First-principles data

compound & space group & functional & result \\
\hline
ordered Zr0.5Ti0.5TaSi & I4mm & r²SCAN & density 8.868 g/cm³; mean distance to the nearest neighbour 2.702 Å; mean distance from Zr to its 5 nearest neighbours 2.744 Å; mean distance from Ti to its 5 nearest neighbours 2.745 Å \\
CsKBi2O4 & C2 & r²SCAN & density 6.069 g/cm³; mean distance to the nearest neighbour 2.273 Å; lattice constant a 8.118 Å; lattice constant b 8.914 Å; lattice constant c 5.964 Å; β of the conventional cell 124.0 ° \\